the trigonal Nb6CN2 (10-10) surface [P-31m, No. 162] (film thickness 9.2 Å) was studied in r2SCAN+SOC, where its N(E) within ~0.2 eV of EF equals 0.634 states/eV per atom.

monoclinic Zn4SnPbGe2As8 [C2, No. 5] was studied in PET-MAD-S 1.6+D3(BJ) (machine-learned potential), where its bulk modulus B0 equals 63 GPa.

the tetragonal MgRh4Ge6 (001) surface [I-42m, No. 121] (film thickness 4.5 Å) was studied in r2SCAN+SOC (remark: doubtful: it includes the strain energy of another functional's geometry), where its surface energy per unit area equals 1.36 J/m^2.

Within r²SCAN, Cr substituting for Fe in Y2FeIr4P3 [P-4m2] (1 in 4) is found to have a ΔE_sub of 0.61 eV.

Within r²SCAN, neutral chromium on the tellurium site (CrTe) in cubic CrNi3Te4 [P-43m, No. 215] (32-atom cell, chemical potentials of the pure elements) (remark: doubtful: it includes the strain energy of another functional's geometry) is found to have an E_f of 2.65 eV.

Within HSE06, orthorhombic TaNb2Mo3 [Cmmm, No. 65] (remark: doubtful: it includes the strain energy of another functional's geometry) is found to have a formation enthalpy of -0.09 eV atom⁻¹.

the rhombohedral TiIr2RhAl4 (11-20) surface [R-3m, No. 166] (film thickness 4.3 Å) was studied in HISS (remark: not the ground state; doubtful), where its N(E) within ~0.2 eV of EF equals 0.384 states/eV per atom.

LaYP2 [R-3m] was studied in r2SCAN+SOC (remark: doubtful: it includes the strain energy of another functional's geometry), where its formation enthalpy equals -1.84 eV atom⁻¹.

Within HSE06, H substituting for O (site 3 of 4) in SrLaTi2O6 [Pmn21] (1 in 24) is found to have a N(E) within ~0.4 eV of EF of 0.256 states/eV per atom.

Within EAM (force field), tetragonal Pt5Pd3 [P4/mmm, No. 123] is found to have a bulk modulus B0 of 271 GPa.

Within vdW-DF-cx, copper replacing gold (CuAu) in orthorhombic Ba2AuZn3 [Fmmm, No. 69] (1 in every 4 substituted) (remark: doubtful: it relaxed to a cell whose proportions differ from the given one's by over 8%) is found to have a ΔE_sub of 1.39 eV.

monoclinic K4AuCuAs2 [C2/m, No. 12] was studied in vdW-DF-C09, where its average volume per atom equals 27.2 Å³/atom.